DFT-r2SCAN gives interstitial H near the interface of SiO2 on the polar faces of Al0.25Ga0.75N (2.6 Å into the Al0.25Ga0.75N from interface 2, the N face, (000-1), of Al0.25Ga0.75N against SiO2, bonded to 1 N at charge +1, bonded to 3 Al at charge -1) (remark: one site in one model; its depth differs with its charge; the same calculation in HSE06 missed its lab check) a defect transition level (+1/-1) above EV of Al0.25Ga0.75N of 2.52 eV.
DFT-HSE06 predicts that Se at the site of a nitrogen dangling bond with two Ga neighbours and one Al neighbour, near a Si3N4–polar Al0.25Ga0.75N interface (distance from interface 2 1.1 Å, within Al0.25Ga0.75N, (000-1) N-face in contact with Si3N4) (remark: one site in one model; one charge is only metastable; includes a wider rearrangement of the stack; the carrier is trapped on other atoms nearby; this method missed its lab check) has a defect transition level (0/-1) above EV of Al0.25Ga0.75N of 4.49 eV and a defect transition level (0/-2) above EV of Al0.25Ga0.75N of 4.05 eV.